With B2GP-PLYP-D3(BJ)//ωB97X-D3(BJ), we obtain for the gas-phase dissociative ionization e⁻ + NbF2Cl3 → NbFCl3 + F⁺ + 2 e⁻ (remark: not checked against measurements) a thermochemical threshold energy at 0 K of 22.16 eV.

With B2GP-PLYP-D3(BJ)//ωB97X-D3(BJ), we obtain for the loss of F⁻ on electron attachment to an isolated C<sub>2</sub>F<sub>5</sub>CH=CH<sub>2</sub> molecule to leave neutral CF<sub>3</sub>CFCHCH<sub>2</sub> (parent molecule: 3,3,4,4,4-pentafluoro-1-butene) (remark: not checked against measurements) a thermochemical threshold energy at 0 K of 1.00 eV.

Calculations on the gas-phase dissociative ionization e⁻ + SiH2Me → SiH2 + CH3⁺ + 2 e⁻ with CCSD(T)//ωB97X-D3(BJ) (remark: not checked against measurements) yield a thermochemical threshold energy at 0 K of 12.53 eV.

Calculations on the gas-phase dissociative electron attachment e⁻ + CoO(OH)2 → Co(OH)2⁻ + O with PBE0-D3(BJ)//ωB97X-D3(BJ) (remark: not checked against measurements) yield a thermochemical threshold energy at 0 K of 1.03 eV.

With B2GP-PLYP-D3(BJ)//ωB97X-D3(BJ), we obtain for the gas-phase dissociative ionization e⁻ + SiH2(NHMe2) → SiH2⁺ + HNMe2 + 2 e⁻ (remark: not checked against measurements) a thermochemical threshold energy at 0 K of 10.32 eV.

With r2SCAN-D4//ωB97X-D3(BJ), we obtain for electron-impact ion-pair formation from gas-phase CrO<sub>2</sub>Br giving CrO<sub>2</sub>⁺ and Br⁻ (remark: not checked against measurements) a thermochemical threshold energy at 0 K of 9.67 eV.

Calculations on dissociative electron ionisation of an isolated HNCO molecule into CO⁺, neutral NH and 2 outgoing electrons (parent molecule: isocyanic acid) with PBE0-D3(BJ)//ωB97X-D3(BJ) yield a thermochemical threshold energy at 0 K of 18.03 eV.

Calculations on the gas-phase dissociative ionization e⁻ + c-C6H12 → C6H11 (SMILES [CH]1CCCCC1) + H⁺ + 2 e⁻ (parent molecule: cyclohexane) with ωB97M-V//ωB97X-D3(BJ) yield a thermochemical threshold energy at 0 K of 17.63 eV.

Calculations on the gas-phase ion-pair formation e⁻ + TiClI → TiI⁺ + Cl⁻ + e⁻ with r2SCAN-D4//ωB97X-D3(BJ) (remark: not checked against measurements) yield a thermochemical threshold energy at 0 K of 8.30 eV.

Calculations on the gas-phase dissociative ionization e⁻ + TeH(SiH3) → TeH + SiH3⁺ + 2 e⁻ with PBE0-D3(BJ)//ωB97X-D3(BJ) (remark: not checked against measurements) yield a thermochemical threshold energy at 0 K of 10.85 eV.

With CCSD(T)//ωB97X-D3(BJ), we obtain for the electron-impact fragmentation of Ir(CO)(NO) gas into the anion Ir(NO)⁻ and the cation CO⁺ (remark: not checked against measurements; some of this molecule's thresholds have a large triples correction) a thermochemical threshold energy at 0 K of 14.84 eV.

With B2GP-PLYP-D3(BJ)//ωB97X-D3(BJ), we obtain for the gas-phase dissociative electron attachment e⁻ + GaMe2(OSiH3) → GaMe2 + SiH3O⁻ (remark: not checked against measurements) a thermochemical threshold energy at 0 K of 1.82 eV.

Calculations on dissociative electron ionisation of an isolated RuBr<sub>2</sub>(CO)<sub>3</sub> molecule into RuBr<sub>2</sub>(CO)<sub>2</sub>⁺, neutral CO and 2 outgoing electrons with PBE0-D3(BJ)//ωB97X-D3(BJ) (remark: not checked against measurements; a ground state's spin is unsure) yield a thermochemical threshold energy at 0 K of 10.37 eV.

With B2GP-PLYP-D3(BJ)//ωB97X-D3(BJ), we obtain for the gas-phase dissociative electron attachment e⁻ + GeMe(SiH3) → Ge(SiH3) + CH3⁻ (remark: not checked against measurements) a thermochemical threshold energy at 0 K of 2.66 eV.

Calculations on the gas-phase ion-pair formation e⁻ + HfOBr2 → HfBr2⁺ + O⁻ + e⁻ with PBE0-D3(BJ)//ωB97X-D3(BJ) (remark: not checked against measurements) yield a thermochemical threshold energy at 0 K of 13.15 eV.

Calculations on electron-attachment-induced C<sub>2</sub>H<sub>4</sub> loss from gas-phase SnCl<sub>2</sub>(C<sub>2</sub>H<sub>4</sub>) giving SnCl<sub>2</sub>⁻ with CCSD(T)//ωB97X-D3(BJ) (remark: not checked against measurements) yield a thermochemical threshold energy at 0 K of -1.28 eV.

With r2SCAN-D4//ωB97X-D3(BJ), we obtain for e + WH<sub>2</sub>Cl<sub>4</sub> → Cl + WH<sub>2</sub>Cl<sub>3</sub>+ + 2e (dissociative ionization, gas phase) (remark: not checked against measurements) a thermochemical threshold energy at 0 K of 10.98 eV.

Calculations on the gas-phase dissociative electron attachment e⁻ + HfCpCl → HfCp⁻ + Cl with ωB97M-V//ωB97X-D3(BJ) (remark: not checked against measurements; a ground state's spin is unsure; spin-contaminated) yield a thermochemical threshold energy at 0 K of 5.28 eV.

With B2GP-PLYP-D3(BJ)//ωB97X-D3(BJ), we obtain for the gas-phase dissociative electron attachment e⁻ + PCl2(NEtMe) → PCl2 + NEtMe⁻ (remark: not checked against measurements) a thermochemical threshold energy at 0 K of 2.51 eV.

Calculations on dissociative electron ionisation of an isolated Sn(NCO)<sub>4</sub> molecule into Sn(NCO)<sub>3</sub>⁺, neutral NCO and 2 outgoing electrons with r2SCAN-D4//ωB97X-D3(BJ) (remark: not checked against measurements) yield a thermochemical threshold energy at 0 K of 12.00 eV.

Calculations on the gas-phase dissociative electron attachment e⁻ + TeMeCl → TeMe + Cl⁻ with PBE0-D3(BJ)//ωB97X-D3(BJ) (remark: not checked against measurements) yield a thermochemical threshold energy at 0 K of -0.87 eV.

With PBE0-D3(BJ)//ωB97X-D3(BJ), we obtain for the gas-phase dissociative ionization e⁻ + Mo(NtBu)Cl2 → Mo(NtBu)Cl⁺ + Cl + 2 e⁻ (remark: not checked against measurements) a thermochemical threshold energy at 0 K of 11.51 eV.

With r2SCAN-D4//ωB97X-D3(BJ), we obtain for dissociative ionization of gaseous HfCl(OH)<sub>3</sub> by electron impact to give HfCl(OH)<sub>2</sub> + OH⁺ + 2 e⁻ (remark: not checked against measurements) a thermochemical threshold energy at 0 K of 18.56 eV.

Calculations on electron-impact ion-pair formation from gas-phase TiOBr<sub>2</sub> giving TiBr<sub>2</sub>⁺ and O⁻ with CCSD(T)//ωB97X-D3(BJ) (remark: not checked against measurements; some of this molecule's thresholds have a large triples correction) yield a thermochemical threshold energy at 0 K of 13.43 eV.

With CCSD(T)//ωB97X-D3(BJ), we obtain for the gas-phase dissociative electron attachment e⁻ + AlMe2(nBu) → AlMe2⁻ + nBu (remark: not checked against measurements) a thermochemical threshold energy at 0 K of 2.39 eV.

Calculations on the gas-phase ion-pair formation e⁻ + SF5 → SF4⁺ + F⁻ + e⁻ with ωB97M-V//ωB97X-D3(BJ) (remark: not checked against measurements) yield a thermochemical threshold energy at 0 K of 9.99 eV.

With PBE0-D3(BJ)//ωB97X-D3(BJ), we obtain for the gas-phase dissociative electron attachment e⁻ + MeOCH2CH2OMe → CH3OCH2CH2OCH2 + H⁻ (parent molecule: 1,2-dimethoxyethane) (remark: not checked against measurements) a thermochemical threshold energy at 0 K of 3.34 eV.

With r2SCAN-D4//ωB97X-D3(BJ), we obtain for the gas-phase dissociative electron attachment e⁻ + GaCl(NMe2)2 → GaCl(NMe2)⁻ + NMe2 (remark: not checked against measurements) a thermochemical threshold energy at 0 K of 0.55 eV.

With CCSD(T)//ωB97X-D3(BJ), we obtain for the GeF<sub>2</sub>(OH) + F⁺ + 2e⁻ channel in the electron ionization of gas-phase GeF<sub>3</sub>(OH) (remark: not checked against measurements) a thermochemical threshold energy at 0 K of 22.82 eV.

Calculations on the gas-phase dissociative electron attachment e⁻ + SnCl3I → SnCl2I + Cl⁻ with PBE0-D3(BJ)//ωB97X-D3(BJ) (remark: not checked against measurements) yield a thermochemical threshold energy at 0 K of -0.11 eV.

Calculations on the gas-phase dissociative electron attachment e⁻ + HfF3(NH2) → HfF3 + NH2⁻ with PBE0-D3(BJ)//ωB97X-D3(BJ) (remark: not checked against measurements) yield a thermochemical threshold energy at 0 K of 3.97 eV.

With B2GP-PLYP-D3(BJ)//ωB97X-D3(BJ), we obtain for electron-impact ion-pair formation from gas-phase MoHCl giving MoH⁺ and Cl⁻ (remark: not checked against measurements) a thermochemical threshold energy at 0 K of 7.97 eV.